First-principles data

BaSb₂As₂O₁₁ (space group R3̄m, No. 166) by MS0 => calculated bandgap energy 1.47 eV